First-principles data

According to r2SCAN+rVV10//rev-vdW-DF2, the elementary step Mo(NH3)F* → Mo(NH3)* + F* on β-Mo2N(001) (Mo/N termination) (remark: the same calculation in rev-vdW-DF2 missed its lab check) has an activation energy from the adsorbed reactant of 0.61 eV.
At the r2SCAN+rVV10//rev-vdW-DF2 level, the reaction SiCl3I* → SiCl3* + I* on Ru/Si-terminated CsCl-type RuSi(110) (remark: the same calculation in rev-vdW-DF2 missed its lab check) shows an activation energy from the adsorbed reactant of 0.36 eV and an apparent activation energy relative to the gas-phase reactant of -0.48 eV.